First-principles data

Compound & Symmetry & Case & Theory & Remark & Result \\
\hline
hafnium zirconate & #7 & complex formed by the H interstitial and a La atom occupying a Zr lattice site, polar orthorhombic phase, Hf and Zr in alternate (001) planes, charge +1, spin 1/2, about C1 symmetry, nucleus: Hf with 7 O at 2.01 to 2.28 Å, 4.01 Å from the atom with the most spin & DFT-HSE06 & a lower, rearranged state exists & integrated spin magnetization in the atom's Voronoi volume 0.007 electrons; site-projected net spin of p character (PAW sphere) 0.002 electrons; N_d↑ − N_d↓ in the atom's PAW sphere 0.003 electrons \\
bare AlSb(110) surface & - & reaction GaCl(g) → GaCl* (adsorption of a growth species), 1.61 nm² supercell & RPBE//r²SCAN+rVV10 & not checked against measurements & E_ad (< 0 for a bound adsorbate) -0.84 eV \\
aluminium nitride & - & complex formed by a Sc atom occupying an Al lattice site and a Li atom occupying an Al lattice site, charge +1, spin 3/2, about Cs symmetry, nucleus: Al with 4 N at 1.85 to 1.91 Å, 1.91 Å from the atom with the most spin, mean of 2 alike & DD-PBE0 on HSE06 geometries & - & e²qQ/h of ²⁷Al 5.04 MHz; integrated spin magnetization in the atom's Voronoi volume -0.003 electrons \\
beta-Si3N4 & P63/m & vacancy of Si next to interstitial H, net spin 0 μB at charge +1 and 1 μB at charge 0, in a metastable form at charge 0 & HISS & the same atoms are lower as another defect; such values missed their lab check & 0 K emission peak width (FWHM) for capture of a CBM electron by the +1 charge state 0.64 eV \\
In-Ga-Zn oxide (amorphous, 3:1:1 metal atomic ratio) & - & In atom (bonded to 5 O; to 6 O without the defect; 2.27 Å from the defect) at an O vacancy (charge +2; the missing O was bonded to 2 In and 1 Ga; nearest metals Ga at 2.1 Å, In at 2.2 Å, In at 2.3 Å, In at 3.1 Å and Zn at 3.4 Å) & DFT-r2SCAN & such values missed their lab check, which had only other elements; a learned potential made the glass & ¹¹⁵In quadrupolar coupling constant C_Q -195 MHz; EFG asymmetry parameter η 0.81 \\
W-doped rutile GeO2 (P42/mnm) with 6.25% of the Ge sites substituted (2.2×10²¹ cm⁻³) & - & neutral-dopant supercell, cell held at the pristine r2SCAN lattice, point symmetry mmm at the site, spin-orbit coupling omitted & DFT-r2SCAN & not checked against measurements & calculated host bandgap before doping 2.453 eV \\
In-Ga-Zn oxide (amorphous, 10:1:1 metal atomic ratio) & - & O atom (bonded to 3 In; 2.80 Å from the defect) at an O vacancy holding one H (charge -1; as H on metal; the missing O was bonded to 4 In; nearest metals In at 2.0 Å, In at 2.4 Å, Zn at 2.6 Å, In at 2.8 Å and In at 2.8 Å) & HSE06 on r²SCAN geometries & such values missed their lab check; a learned potential made the glass; it may ionize in a larger cell; metals trap two of the electrons, and in HSE06 such forms are almost never as stable as charge +1; includes a lasting rearrangement of the glass & C_Q (e²qQ/h) of ¹⁷O 3.99 MHz \\
O vacancy in the near-interface region of Al-doped HfO2/SiO2 on Si(001) & - & 2.3 Å into the amorphous SiO2 from interface 2, the first interface of SiO2 with HfO2, total charge 0, reaction: Si-Si + H2 → Si-H + H-Si & HISS & one path at one site in one model; an end point may not be fully relaxed; not checked against measurements & saddle-point energy relative to the neutral site and H2 at infinite separation 2.03 eV; FS energy referenced to the separated reactants, neutral site and gas-phase H2 -1.04 eV \\
dinickel silicide & #62 & dissolved Re, chemical potentials bounded by the elemental phases or spontaneous vacancy formation, competing compounds not considered & DFT-r2SCAN & not checked against measurements; this route is in doubt & Ni-rich equilibrium activation enthalpy of interstitial diffusion, with its most stable site as the zero of energy 5.07 eV; Si-rich equilibrium activation enthalpy of interstitial diffusion, with its most stable site as the zero of energy 5.86 eV \\
Q³ α-cristobalite SiO2(101) surface (4.9 SiOH nm⁻²) & - & band of the bend of OH bonded to La (one mode per cell) at the reacting site before the step La-O-H* + HfCl4 → La-O-HfCl3* + HCl (earlier: LaCp3 binds at O-H and loses Cp as CpH, then H2O replaces the grafted group's Cp with OH, releasing CpH (twice)), 1.6 nm² surface cell & DFT-PBEsol & not checked against measurements; other bonds also changed, which the equation doesn't show; less sure, as it couples to atoms that were held & infrared intensity per cell for polarization perpendicular to the surface 0.4 km/mol \\
clean AlSb(110) & - & neutral Mg atom on Al's site, 1.61 nm² cell & HSE06-D3(BJ)//r²SCAN+rVV10 & r2SCAN+rVV10 missed its lab check; its electronic state is in doubt & segregation energy from the sixth atomic layer to the top atomic layer, negative if favourable -0.66 eV; energy change on moving the atom from the sixth layer to the second layer -0.13 eV; segregation energy from the 6th to the 3rd atomic layer, negative if favorable -0.05 eV; energy of the atom in the fourth layer relative to the sixth layer -0.02 eV \\
anatase-phase TiO2 in which 2 Mg and 4 Sb replace Ti atoms in a cell of 12 formula units & - & stress-free P-1 cell, most stable atomic arrangement found, axes from the ideal anatase lattice (a ≤ b), evaluated for a single domain at 0 K with strain clamped & DFT (LDA) & the same calculation in r2SCAN+rVV10 missed its lab check & average static permittivity ⟨ε_s⟩ 20.3; static dielectric constant along a 17.5; static κ along the b axis 28.2; c-axis static κ 15.3 \\
an O vacancy near the interface of SiO2 on the polar faces of GaN & - & 6.1 Å into the amorphous SiO2 from interface 1, the Ga face, (0001), of GaN against SiO2, total charge +1, reaction: Si-H-Si → Si-Si + H on a nearby anion & DFT-HSE06 & one path at one site in one model; more than one step, with one saddle converged; not checked against measurements & forward activation energy 1.98 eV \\
Al-containing Σ7 (0001) CSL twist boundary in hcp Ru & - & on Ru sites, solute coverage 0.75 atoms/nm² & r²SCAN + Landauer transport & this method missed its lab check on pure metals' clean boundaries; may not be converged & solute-induced increase in specific grain boundary resistance 0.046 fΩ m²; specific resistance 0.673 fΩ m²; mean electron reflection probability 53.1 %; Landauer–Büttiker conductance per unit area 0.7896 ×10¹⁵ S/m² \\
zirconium disilicide & #63 & dissolved Ga, chemical potentials bounded by the elemental phases or spontaneous vacancy formation, competing compounds not considered & DFT-r2SCAN & not checked against measurements & Zr-rich equilibrium activation enthalpy of interstitial diffusion, with its most stable site as the zero of energy 4.84 eV; Si-rich equilibrium activation enthalpy of interstitial diffusion, with its most stable site as the zero of energy 4.05 eV \\
gaseous C5Me5 & - & name: pentamethylcyclopentadienyl radical & binary-encounter-Bethe (BEB) theory on G0W0 levels//ωB97X-D3(BJ) & not checked against measurements & ⟨σ_ion v⟩ for Maxwellian electrons at kT_e = 2 eV 1.3e-15 m³/s; ⟨σ_ion v⟩ for Maxwellian electrons at kT_e = 3 eV 7.7e-15 m³/s; ⟨σ_ion v⟩ for Maxwellian electrons at kT_e = 5 eV 4.2e-14 m³/s; ⟨σ_ion v⟩ for Maxwellian electrons at kT_e = 10 eV 2e-13 m³/s \\